Compound & Case & Method & Remark & Result \\
\hline
amorphous TiO2 with 4.1 OH per nm² & reaction pyridine → C5H5N(H)* (in which the surface's O-H bond parts, with what it took from the surface in brackets), 1.46 nm² cell, gas at 10 Pa & transition-state theory on ωB97M-V//r2SCAN+rVV10 & r2SCAN+rVV10 missed its lab check on sticking probabilities; no saddle was found; one patch of a glass that a learned potential made; the product can fall back, so it assumes a further step that takes 1 s & lg(r_net / s⁻¹) per site, competing pathways excluded, T = 150 °C 2.9; lg(r_net / s⁻¹) per site, competing pathways excluded, T = 250 °C -0.1; lg(r_net / s⁻¹) per site, competing pathways excluded, T = 350 °C -2.2; lg(r_net / s⁻¹) per site, competing pathways excluded, T = 450 °C -3.7 \\
hydroxylated monoclinic HfO2(001), with 7.6 bridging OH per nm² & band of the bend of OH bonded to two Hf (the highest in wavenumber of 3 such; one mode per cell) at the reacting site after the step O-H* + SiMe3(NMe2) → O-SiMe3* + HNMe2, 1.1 nm² cell & DFT-PBEsol & not checked against measurements; the product may have lower forms; rough, from few k-points & sum of the two in-plane components of the infrared intensity per cell 160 km/mol \\
amorphous SiBCN with 8% H (modelled as Si28B24N54C8H10) & reaction B-N + H2O → B-OH + H-N of one molecule with one B-N bond, at one 1.44 Å bond picked for a low product, with the attacked B bonded to 2 N and 1 C, and the leaving N to 1 H and 2 B at angles of 104° and 114° to the bond & transition-state theory on r2SCAN+rVV10 & not checked against measurements; the glass is a bond-switching model; no tunnelling or back reaction & base-10 logarithm of the ZPE-inclusive rate prefactor in s⁻¹ at 25 °C 14.1; base-10 logarithm of the ZPE-inclusive rate prefactor in s⁻¹ at 400 °C 13.2; base-10 logarithm of the ZPE-inclusive rate prefactor in s⁻¹ at 900 °C 13.0 \\
beta-N₄Si₃ & H–vacancy complex (Hᵢ–V_N), charge +2, Cs symmetry, local vibrational mode: the only one & DFT-r2SCAN & - & harmonic vibrational frequency 1221 cm^-1; vibrational frequency in the harmonic approximation with a nearby nitrogen-14 atom replaced by nitrogen-15 1218 cm^-1 \\
an O vacancy near the interface of amorphous Al2O3 on amorphous InGaZn4O7 & 1.4 Å into the amorphous InGaZn4O7 from interface 2, total charge 0, reaction: the O vacancy + H2 → 2 H on its cations & DFT-r2SCAN & one path at one site in one model; not checked against measurements & transition-state energy relative to the isolated neutral site and gas-phase H₂ 1.42 eV; ΔEFS vs. neutral site + H₂(g) 0.20 eV \\
the reaction Ti(CH3CH(CH3)O)2(NH3)* → Ti(CH3CH(CH3)OH)(CH3CH(CH3)O)(NH2)* on N/Ti-terminated TiN(100) & - & harmonic transition-state theory on r2SCAN+rVV10//rev-vdW-DF2 & the same calculation in rev-vdW-DF2 missed its lab check on barriers & base-10 logarithm of the forward reaction rate constant in s⁻¹ at 200 °C 2.2; base-10 logarithm of the forward reaction rate constant in s⁻¹ at 300 °C 4.0; base-10 logarithm of the forward reaction rate constant in s⁻¹ at 400 °C 5.2; common logarithm of the rate constant of the back reaction in s⁻¹ at 300 °C 11.4 \\
H interstitial at SiO₂/4H-SiC interfaces on the two polar faces & 0.6 Å into the amorphous SiO2 from interface 1, the Si face, (0001), of 4H-SiC against SiO2, bonded to 1 Si at charge +1, bonded to 1 Si at charge -1 & DFT-HSE06 & one site in one model; shallow levels aren't counted & most stable defect charge state at the valence-band edge of 4H-SiC 1 e; stable charge state at the CBM of 4H-SiC -1 e \\
the reactant complex of the gas-phase abstraction Ru(cymene)(chd) + H → Ru(cyclo[C(CH(CH3)2)CHCHC(CH2)CHCH])(chd) + H2 & doublet; chd: 1,3-cyclohexadiene, cymene: p-cymene & ωB97X-D3(BJ) & - & entropy relative to the separated reactants at 298 K and 1 bar -66.2 J/(mol K); total Hirshfeld charge of the reactant 1 fragment -0.02 e; net spin population on the first reactant fragment 0.03 \\
4H-CSi & H–vacancy complex (Hᵢ–V_C), 4H polytype, charge -1, C1 symmetry & DFT-r2SCAN & - & H–Si separation averaged over 2 neighbours of the defect's hydrogen atom (96-site supercell) 1.620 Å; total spin magnetic moment 0 μ_B \\
single As-for-Rh substitution 0.2 Å under the mixed Al–Rh termination of RhAl(110) & As relaxes off the site & rev-vdW-DF2 & this method missed its lab check on pure metals & substitutional impurity formation energy (μ_As set by gaseous AsH₃ minus 3/2 H₂, μ_Rh by bulk solid Rh) 0.50 eV; segregation energy E_seg with respect to the same type of site at a depth of 4.3 Å (negative if this site is favoured) -2.51 eV \\
CH2CCH adsorbed on Al/Ir-terminated IrAl(110) & - & rev-vdW-DF2 & - & net Bader charge of the adsorbate -0.93 e; ΔΦ_ads at an area of 1.02 nm² per adsorbate -0.57 eV; top harmonic vibrational frequency of the adsorbed species 3094 cm^-1 \\
a-InGaZnO₄ model prepared by cooling at 3 K/ps & O atom (bonded to 3 In and 1 Zn; 3.05 Å from the defect) at an O vacancy (charge 0; the missing O was bonded to 1 In, 1 Ga and 2 Zn; nearest metals Ga at 1.5 Å, Zn at 1.5 Å, In at 2.2 Å, Zn at 2.5 Å and Zn at 3.6 Å) & LAK on r2SCAN geometries & such values missed their lab check; a learned potential made the glass; the sign means little, as η is near 1 & NQCC C_Q for ¹⁷O -1.43 MHz \\
α-quartz SiO2(0001) with 9.7 geminal silanols per nm² & recoil ejection of Si(OH)2 from the surface, kick along the outward normal to the group Si(OH)2 as a whole, which has 2 Si-O bonds to the surface and whose Si lies 1.00 Å below the highest atom, 1.44 nm² cell at 0 K & PBEsol on r2SCAN geometries & not checked against measurements & frozen-geometry removal energy E_rem of neutral Si(OH)₂ 11.95 eV \\
Ru(0001), with a quarter layer of O in hcp hollows (2×2) & Si atom (in ISi; bonded to I, and to O and Ru of the surface) of reacted SiI4 (split into ISi (on O and Ru) and 3 × I (on Ru)), coverage 0.99 per nm² & PBEsol ΔSCF on r2SCAN+rVV10 geometries & not checked against measurements; other products may be lower & ΔEB(Si 2p3/2) relative to Si bound to 4 I in SiI₄(g), with the adsorbate-free work function φ added to the Fermi-referenced EB -3.09 eV \\
H-covered Si(110) surface, apart from the reacting sites & reaction SiH2Cl2(g) → SiHCl2* + H* (dissociative adsorption) at two bonded surface atoms (bare Si and bare Si), 1.25 nm² cell & transition-state theory on HSE06-D3(BJ)//r2SCAN+rVV10 & r2SCAN+rVV10 missed its lab check on barriers & log10 of the rate constant in s⁻¹ from the adsorbed state at 800 °C 10.2; log10 of the rate constant in s⁻¹ from the adsorbed state at 1000 °C 10.4 \\
aniline adsorbed on bare Cu2O(111) & coverage 0.81 per nm², intact & RPBE-D3//r2SCAN+rVV10 & - & ΔE_ads (negative means binding) -1.81 eV \\